Simulation summary

| Crystal | Symmetry | Case | Method | Remark | Result |
|---|---|---|---|---|---|
| Ca2Ag2CoO2S2 | I4/mmm | - | PBEsol | - | lattice parameter a 3.846 Å; unit cell dimension c 18.31 Å; crystallographic density D_x 5.529 g/cm^3; average nearest-neighbour interatomic distance 2.385 Å; average distance from Ag to its 8 nearest neighbors 2.708 Å |
| ordered Zr0.5Ti0.5Se2 | P2/m | vanadium substitutional on Zr, 1 of 4 replaced | r2SCAN+D3(BJ) | - | lattice parameter a 6.059 Å; cell length b 3.622 Å; unit cell dimension c 6.288 Å; average bond length at the dopant site (6 nearest neighbors) 2.553 Å; volume change per atom -2.872 % |
| Fe5Sn7 | I4mm | Al substitutional on Sn (site 1 of 3), 1 of 21 replaced | r²SCAN | - | lattice parameter a 8.478 Å; unit cell dimension c 6.499 Å; average bond length at the dopant site (5 nearest neighbors) 2.665 Å; volume change per atom -1.212 % |
| La3Pd5Si | C2/m | Ag substitutional on Pd (12-fold site), 1 of 20 replaced | r²SCAN | - | lattice parameter a 10.78 Å; cell length b 13.20 Å; unit cell dimension c 7.517 Å; average bond length at the dopant site (2 nearest neighbors) 2.609 Å; volume change per atom 0.671 % |
| La3CoBi | R-3m | Al substituting for Co, 1 in 7 | r²SCAN | - | lattice parameter a 7.620 Å; unit cell dimension c 9.417 Å; average bond length at the dopant site (6 nearest neighbors) 2.908 Å; volume change per atom 5.161 % |
| Rh3Co | P63/mmc | - | r²SCAN | - | lattice parameter a 5.335 Å; unit cell dimension c 4.293 Å |
| 4H hexagonal Ag | - | substitutional W dopant (site 1 of 2), 1 of 36 replaced | r²SCAN | doubtful: the k-mesh, or the interpolation on it, may be too coarse | lattice parameter a 2.897 Å; unit cell dimension c 9.491 Å |
| LuPt5As | P4/mmm | - | r²SCAN | - | lattice parameter a 4.056 Å; unit cell dimension c 7.127 Å; crystallographic density D_x 17.35 g/cm^3; average nearest-neighbour interatomic distance 2.630 Å; average distance from As to its 8 nearest neighbors 2.534 Å |